Calculated properties

[rev-vdW-DF2 + harmonic transition-state theory] penetration of atomic sulfur into the silicon-terminated (111) surface of NiSi2, 2.0 × 10¹⁴ S atoms/cm², from the preferred adsorption site to the preferred site up to 2.58 Å below the surface (remark: not checked against measurements; the saddle leads to a state with a displaced host atom): log₁₀(k/s⁻¹) at 200 °C = -28.7, log₁₀(k/s⁻¹) at 300 °C = -21.5, log₁₀(k/s⁻¹) at 400 °C = -16.5
[HSE06] ordered Hf0.5Zr0.5O2 (#7), substitutional lanthanum impurity at the hafnium site neighboring an interstitial hydrogen atom, polar orthorhombic phase, Hf and Zr in alternate (001) planes, charge +1, spin 1/2, about C1 symmetry, nucleus: O with 1 O at 2.07 Å, 2 Hf at 2.20 to 2.25 Å and 2 Zr at 2.20 to 2.35 Å, 2.07 Å from the atom with the most spin (remark: a lower, rearranged state exists): smallest-magnitude principal value of the ¹⁷O hyperfine tensor = -5.10 MHz, ¹⁷O HFC principal value Aii (second largest in magnitude) = -5.50 MHz, ¹⁷O principal hyperfine coupling constant (largest in magnitude) = -205 MHz, core-polarisation term of the isotropic ¹⁷O HFCC = 57.2 MHz
[ωB97M-V/C-PCM//B3LYP-D4] reaction in which OH⁻ cleaves the Hf–N bond of Hf(OH)3-NHHf(OH)3, a model fragment of an oxidised hafnium nitride surface, in an aqueous medium, hydrolytic pathway, 1 M etchant, 3 added explicit waters (remark: this method missed its lab check; the change with temperature is unreliable; the metal has fewer neighbors than in many solids, so may react far more easily than its film; the metal may hold too few waters; ωB97M-V's barriers on metals are below measured ones; forms with a further bridge, which can be much lower, were left out): common logarithm of the transition-state theory (TST) rate per bond per second in 1 molar etchant at 80 °C = 2.9
[r2SCAN ΔSCF on r2SCAN+rVV10 geometries] clean monoclinic HfO2(-111) slab, surface Hf atom (bonded to 6 O, and to F of the adsorbate; 0.9 Å below the adsorbate-free surface's top heavy atom) beside intact adsorbed ClF3, surface coverage 0.76 nm⁻² (remark: its lab check passed, but had no case like this; its calibration, in a metal, may not carry over; at best metastable, as a reacted form is lower; less sure for a transition metal in a compound): binding energy Eb of the hafnium 4f7/2 level with respect to the vacuum level of the surface without adsorbates (calibrated to one measured line) = 21.53 eV
[r2SCAN] α-quartz SiO2 (#154), substitutional carbon impurity at the oxygen site neighboring an interstitial lithium atom, μ_tot(q = +2) = 1 μB, μ_tot(q = +1) = 2 μB, q = +1 in a metastable atomic configuration (remark: one charge is never the lowest (negative U); the pair isn't bound at some charges; from an extrapolated curve; such values missed their lab check): E_rel (q = +1, from the q = +2 geometry) = 3.21 eV
[PBEsol on r2SCAN geometries] WC (#187), substitutional tin impurity at the tungsten site, chemical potentials bounded by the elemental phases or spontaneous vacancy formation, competing compounds not considered (remark: not checked against measurements): defect formation energy of dissolved Sn, W-rich chemical potentials, bulk Sn reference = 5.89 eV, defect formation energy of dissolved Sn, C-rich chemical potentials, bulk Sn reference = 5.39 eV
[r2SCAN] indium gallium oxide (amorphous, 1 In per 5 Ga), O atom (bonded to 1 In and 2 Ga; 3.68 Å from the defect) at an O vacancy holding two H (charge +2; as one H on metal and a hydroxyl; the missing O was bonded to 3 Ga; nearest metals Ga at 1.8 Å, Ga at 2.1 Å, Ga at 2.1 Å, Ga at 3.1 Å and Ga at 3.6 Å) (remark: not checked against measurements; a learned potential made the glass; without the cell's charged background, about 0.2 eV higher per unit of positive charge; with the core hole its sign may differ): initial-state O 1s core-level binding energy shift relative to the O average in the defect-free film = -0.25 eV, initial-state O 1s core-level shift (CLS) from the same atom's binding energy in the pristine structure = 0.10 eV
[r2SCAN on r2SCAN+rVV10 geometries] glassy SnO2, reaction Sn-O + NH3 → Sn-NH2 + H-O of one molecule with one Sn-O bond, one representative bond of length 2.12 Å between the attacked Sn (bound to 6 O) and the departing O (bound to 4 Sn, at 95°, 100° and 117° to the bond) (remark: not checked against measurements; a learned potential made the glass; other bonds change too; the search is unsure in glasses with a metal): initial-state energy (molecule next to the bond) referenced to the free gas and the bare glass = 2.08 eV
[r2SCAN] bcc Mo Σ5 (001) twist grain boundary containing Pd, areal solute density 1/0.99 nm⁻² (remark: not checked against measurements): E_seg^FS (substitutional site in bulk Mo → as-cleaved surface site, negative = bound) = -2.10 eV
[RPBE//rev-vdW-DF2] dissociation of adsorbed HfF into adsorbed Hf and adsorbed F on Hf/N-terminated HfN(100): activation energy from the adsorbed reactant = 1.49 eV
[r2SCAN+rVV10 on r2SCAN geometries] iridium interstitial in amorphous ZrO2, net charge 0, mean of the cells (remark: not checked against measurements; a learned potential made the glass; a lower path may be missing): effective migration barrier over 10 Å, measured from the lowest site = 2.64 eV
[r2SCAN] amorphous In-Ga-Zn oxide (In:Ga:Zn = 1:1:2), In atom (bonded to 6 O; 2.65 Å from the defect) at interstitial H (charge +1; as a hydroxyl; nearest metals Zn at 2.4 Å, In at 2.6 Å, In at 2.7 Å, Zn at 2.9 Å and Zn at 3.0 Å) (remark: such values missed their lab check, which had only other elements; a learned potential made the glass): QCC C_Q for In-115 = 209 MHz, electric field gradient asymmetry parameter = 0.59
[HISS] H interstitial in amorphous In-Si-O (In:Si = 5:1), Fermi level at the conduction band edge, relative to ½H2 (remark: a learned potential made the glass; the activation energy is too high, to judge by measurements on In-Ga-Zn oxides): SD over samples of E_f,min + Em,LR, q = +1 = 0.15 eV
[HSE06 on r2SCAN geometries] amorphous phase of In-Ga-Zn-O with 2:3:1 cation stoichiometry, Ga atom (bonded to 4 O at 1.84 to 1.88 Å) (the lower in coupling of 2 such), undefected host, quenched structure no. 7 (remark: such values missed their lab check; a learned potential made the glass): ⁷¹Ga C_Q = -16.3 MHz
[rev-vdW-DF2//r2SCAN+rVV10] Si(100)-(2×1):H with one H per dimer atom, etch step (*Si)2SiBr2 + Br2(g) → (*Si)SiBr3 + *SiBr (Br2 breaking the Si-Si back bond; once the site has reacted with 1 HBr), A_cell = 1.18 nm² (remark: not checked against measurements): E_ads = E(surface + reactant) − E(surface) − E(reactant) = -0.45 eV, E(product) − E(separated reactants) = -1.08 eV, reaction energy at the most favourable site found (product relative to separated reactants) = -1.32 eV
[r2SCAN on HSE06 geometries] 3C-SiC (F-43m), B on C's site next to B on C's site, 3C polytype, charge -1, spin 1/2, about C2v symmetry, nucleus: Si with 4 C at 1.88 to 1.89 Å, 4.79 Å from the atom with the most spin, mean of 2 alike (remark: the isotropic part lacks core polarization): ²⁹Si isotropic hyperfine coupling constant = -5.09 MHz, ²⁹Si dipolar hyperfine coupling T (A∥ = a_iso + 2T) = -1.62 MHz
[PBEsol ΔSCF on HSE06 geometries] film of Hf0.5Zr0.5O2 on SiO2-covered Si(001), Si atom (bonded to 3 O at 1.69 to 1.78 Å and 1 Zr at 3.26 Å; 1.3 Å from the defect's centre; 0.7 Å into the amorphous SiO2 from the SiO2/Hf0.5Zr0.5O2 interface nearest the channel's lower face) at an O vacancy (charge 0; 0.1 Å into the amorphous Hf0.5Zr0.5O2 from the SiO2/Hf0.5Zr0.5O2 interface nearest the channel's lower face) in a stack (remark: atoms' shifts narrowly missed their lab check; one small model of the interface; a final state kept from drawing electrons into an empty level; the frozen core made Si's shifts 12% too large in test molecules): Si 2p BE shift vs. the same atom without the defect = -1.08 eV, Si 2p ΔBE, initial-state part (with defect minus without, same atom) = -0.53 eV, final-state contribution to the Si 2p core-level shift relative to the same atom without the defect = -0.55 eV
[HSE06] zircon-type HfSiO4, substitutional nitrogen impurity at the oxygen site neighboring silicon on the hafnium site, lowest-energy configuration for each charge state (remark: not checked against measurements): trap level Et − Ev (+/0) = 2.48 eV, shift per unit pressure of the (+1/0) defect level measured from the valence band edge, ET − EV = -8 meV/GPa, linear pressure coefficient of E_CBM − ε(+1/0) = 33 meV/GPa
[DD-PBE0 on HSE06 geometries] α-Al2O3, substitutional yttrium impurity at the aluminum site neighboring a substitutional zinc impurity at the aluminum site, charge 0, spin 1/2, about C1 symmetry, nucleus: O with 4 Al at 1.86 to 2.00 Å, 2.48 Å from the atom with the most spin (remark: the sign means little, as η is near 1): ¹⁷O quadrupolar coupling constant CQ = 1.46 MHz
[r2SCAN+rVV10] dicobalt hexacarbonyl tert-butylacetylene adsorbed on GaN(0001), with NH2 on three in four of the top Ga atoms and NH3 on the rest, molecular adsorption, coverage 0.95 nm⁻² (remark: the slab has an unscreened polarization field): smallest interatomic distance between non-bonded adsorbate H and surface N atoms = 2.06 Å, largest Co-Co bond length change upon adsorption = 0.016 Å, largest Δd(Co-C) on adsorption = 0.013 Å
[transition-state theory on RPBE with r2SCAN+rVV10's prefactor] a single In adatom on bare CoSi2(111), ending in a Si-Co-Si trilayer (remark: the same calculation in r2SCAN+rVV10 missed its lab check on barriers; the saddle is unconfirmed): rate constant k_hop(25 °C) per path, easiest direction = 4.8e+06 s⁻¹, rate constant k_hop(100 °C) per path, easiest direction = 7e+07 s⁻¹, rate constant k_hop(250 °C) per path, easiest direction = 1.5e+09 s⁻¹, rate constant k_hop(400 °C) per path, easiest direction = 7.8e+09 s⁻¹
[HSE06-D3(BJ)//r2SCAN+rVV10] (10-10)-oriented β-Si3N4 covered by NH2 and NH species at respective areal densities of 4.5 and 4.5 per nm², etch step (*N)Si(OH)3 + H2O(g) → *NH + Si(OH)4(g) (H2O breaking the last Si-N back bond, with a neighbouring group of the surface as the proton's relay; once the site has reacted with 2 H2O; the site also has a dative bond to *NH2), A_cell = 1.32 nm²: computed band gap of the thin slab before the reaction step, including surface states = 4.69 eV, pre-reaction highest occupied energy level of the slab with respect to vacuum = -5.67 eV, lowest unoccupied orbital energy of the initial slab on the absolute vacuum scale = -0.98 eV
[r2SCAN+rVV10] ordered Mg0.75Cd0.25Te (#215), substitutional rhodium impurity at the magnesium site, alloy with ordered site occupancies (remark: this charge state isn't settled): shortest Rh–Te bond length, q = +1 = 2.62 Å, displacement of Rh from the lattice site in charge state +1 = 0.01 Å
[r2SCAN+rVV10] polar orthorhombic (Pca21) HfO2 with Y on 12.5% of the cation sites and W on 6.25% of the cation sites, stress-free, one quasi-random Hf26Y4W2O64 cell, single domain, axis 1 the long one and 3 along the polarization as counted from fluorite (remark: not checked against measurements): piezoelectric stress coefficient e33 = -1.65 C m⁻², piezoelectric stress coefficient e31 = -2.03 C m⁻², piezoelectric stress coefficient e32 = -1.60 C m⁻², piezoelectric stress coefficient e15 = -0.30 C m⁻², piezoelectric stress coefficient e24 = 0.59 C m⁻²